Computed values

RaCr2Bi2 in No. 139, at 1 GPa / r2SCAN meta-GGA / atomic volume 30 Å³/atom